[r2SCAN] TaMoS3Se [Cm], sheet, 2 layers: density of states within about 0.2 eV of the Fermi level = 0.476 states/eV per atom
[HSE03+SOC] BaAg2Al [P63/mmc], (10-10) facet, 7.9 Å film (remark: doubtful): density of states within about 0.2 eV of the Fermi level = 0.666 states/eV per atom
[HSE06] Ti4In, thin film exposing the (010) face, about 8 Å thick ({001} on the underlying tetragonal axes), with Tl for the outermost In: density of states within about 0.2 eV of the Fermi level = 0.396 states/eV per atom, spin polarisation near the Fermi level = 17.93 %, largest spin moment on one atom = 1.229 μB
[r2SCAN] Ti2W [I4/mmm], (110) surface, 9.0 Å film: density of states within about 0.2 eV of the Fermi level = 1.391 states/eV per atom
[HSE12] CaLa2O2 [I4/mmm], (100) facet, 8.2 Å film (remark: doubtful): density of states within about 0.2 eV of the Fermi level = 0.461 states/eV per atom
[r2SCAN] Nb3Pd, thin film exposing the (010) face, about 9 Å thick ({110} on the underlying cubic axes), with Zr for the outermost Nb: density of states within about 0.2 eV of the Fermi level = 1.167 states/eV per atom
[EV93] Y2ZnIn [P4/mmm], (110) facet, 12.7 Å film: density of states within about 0.2 eV of the Fermi level = 0.967 states/eV per atom
[TM] Mg3PdAu [Cmcm], (110) facet, 9.0 Å film (remark: doubtful): density of states within about 0.2 eV of the Fermi level = 0.428 states/eV per atom
[r2SCAN] PdPt2NiGe2 [P3m1], (11-20) facet, 4.0 Å film: density of states within about 0.2 eV of the Fermi level = 0.559 states/eV per atom
[PBEsol] HfTi4C5 [I4/m], (110) surface, 9.8 Å film: density of states within about 0.2 eV of the Fermi level = 0.166 states/eV per atom
[HSE06] TiV2Mo, thin film exposing the (110) face, about 9 Å thick, with Hf for the outermost Ti: density of states within about 0.2 eV of the Fermi level = 0.988 states/eV per atom
[BLYP] La4InTe3 [I4/mmm]: density of states within about 0.2 eV of the Fermi level = 0.462 states/eV per atom
[r2SCAN+rVV10] V4Al3 [I4/mmm], (100) surface, 7.8 Å film: density of states within about 0.2 eV of the Fermi level = 0.820 states/eV per atom
[HSEsol] Hf4InSn [P4/mcc], (101) facet, 4.3 Å film: density of states within about 0.2 eV of the Fermi level = 0.920 states/eV per atom
[MGGAC] TiPtAuCu [I-4m2] (remark: doubtful: the average over energy may be far from the value at the Fermi level itself, and can even change the other way): density of states within about 0.2 eV of the Fermi level = 0.694 states/eV per atom
[r2SCAN] Ta2SnSe4 [Imm2], (100) facet, 5.1 Å film: density of states within about 0.2 eV of the Fermi level = 0.328 states/eV per atom
[PBEsol] ScZr4In5 [P4/mmm]: density of states within about 0.2 eV of the Fermi level = 0.763 states/eV per atom, shear modulus (Hill average) = 49.04 GPa, Young's modulus (Hill average) = 126.0 GPa, elastic constant C11 = 154.5 GPa, elastic constant C12 = 59.18 GPa, elastic constant C13 = 79.01 GPa
[PBEsol] Ba2NiO4 [I4/mmm], (001) facet, 19.3 Å film: density of states within about 0.2 eV of the Fermi level = 0.995 states/eV per atom
[PBEsol] Ca2RhF8 [C2/m], (001) facet, 12.7 Å film: density of states within about 0.2 eV of the Fermi level = 0.567 states/eV per atom, largest spin moment on one atom = 0.600 μB
[HSE06] CuInSn [R-3m], (11-20) surface, 6.7 Å film: density of states within about 0.2 eV of the Fermi level = 0.399 states/eV per atom
[HSE06] Ni4CuAl3 [P4/mmm], (110) facet, 10.2 Å film: density of states within about 0.2 eV of the Fermi level = 0.376 states/eV per atom
[MS-B86bl] HfPd8Al2 [Immm], (001) surface, 12.2 Å film: density of states within about 0.2 eV of the Fermi level = 0.329 states/eV per atom
[r2SCAN+SOC] IrPdGe2 [Pmn21]: density of states within about 0.2 eV of the Fermi level = 0.166 states/eV per atom
[r2SCAN+SOC] L12 YPd3, (111) facet, 7.0 Å film: density of states within about 0.2 eV of the Fermi level = 0.375 states/eV per atom